First-principles data

Q: What does r²SCAN give for Rh2AgAuP4O16 (C2/m)?
A: The formation energy is -1.58 eV per atom.

Q: What does AM05 give for ordered Mg0.875Zn0.125 (P3m1)?
A: The density of states within about 0.4 eV of the Fermi level is 0.361 states/eV per atom.

Task: estimate the revTPSS result for Pt8In15Fe (F-43m).
Answer: density of states within about 0.4 eV of the Fermi level 0.465 states/eV per atom, spin polarisation near the Fermi level -16.95 % and largest spin moment on one atom 3.141 μB

Q: What does HSE06 give for Hf4MoPd3(1 1 0) surface (P4/mmm) (4.6 Å thick) (remark: doubtful: it includes the strain energy of another functional's geometry)?
A: The surface energy is 1.75 J/m².

Task: estimate the PET-OMat-S (machine-learned potential) result for Sc6GeTe5 (C2/m).
Answer: shear modulus (Hill average) 29.12 GPa, Young's modulus (Hill average) 74.90 GPa, highest zone-centre vibration of the computed cell 252.6 cm⁻¹, Poisson's ratio (Hill average) 0.286, longitudinal speed of sound in a polycrystal 4.240 km/s and transverse speed of sound in a polycrystal 2.321 km/s

Q: What does r²SCAN+SOC give for a neutral N interstitial in PtPd5 (C2/m) (36-atom cell)?
A: The density of states within about 0.4 eV of the Fermi level is 1.373 states/eV per atom.

Q: What does PBEsol give for a slab model of the (001) surface of TbScGe (t ≈ 8 Å, outermost Tb atoms replaced with Er)?
A: The mean distance to the nearest neighbour is 2.926 Å, the height between the outermost atoms is 5.264 Å and the distance from a replaced site to the nearest atom of the rest of the film is 3.034 Å.

Task: estimate the HSE06 result for the Pt_Cu⁰ defect (site 5 of 5) in Pt4NiCu11 (Fmmm) (32 atoms/cell).
Answer: density of states within about 0.4 eV of the Fermi level 0.356 states/eV per atom

Q: What does GAM give for the V_La⁰ defect in La2CdZnAs2O2 (P-4m2) (relative to the pure elements, supercell of 32 atoms) (remark: doubtful: it includes the strain energy of another functional's geometry)?
A: The formation energy is 6.30 eV.

Task: estimate the vdW-DF result for the (110) surface of CsBaIrH6 (F-43m) (11.7 Å film).
Answer: surface energy 0.32 J/m²

Task: estimate the LDA result for In2GaPSb2 (I-4m2) (remark: doubtful: it includes the strain energy of another functional's geometry).
Answer: formation energy -0.10 eV per atom

Task: estimate the r²SCAN-L result for Na3BrI2(1 1 0) surface (I4/mmm) (9.4 Å thick).
Answer: electron affinity 1.75 eV

Q: What does r²SCAN+SOC give for Mn2Ge (P63/mmc)?
A: The density of states within about 0.2 eV of the Fermi level is 0.445 states/eV per atom, the largest spin moment on one atom is 3.135 μB and the largest orbital moment on one atom, in size is 0.016 μB.

Q: What does PBEsol give for TiNbSb (I4mm)?
A: The density of states within about 0.2 eV of the Fermi level is 0.619 states/eV per atom, the mean Fermi velocity is 3.711 10⁵ m/s, the shear modulus (Hill average) is 83.42 GPa, the Young's modulus (Hill average) is 211.5 GPa, the elastic constant C11 is 232.9 GPa and the elastic constant C12 is 111.7 GPa.

Task: estimate the MS1 result for Sr2TaNbO7 (Amm2) (remark: doubtful: it includes the strain energy of another functional's geometry).
Answer: formation energy -3.11 eV per atom

Task: estimate the rVV10 result for a two-dimensional crystal of Zr2WTiTe8 (C2/m) (1 monolayer).
Answer: work function 4.82 eV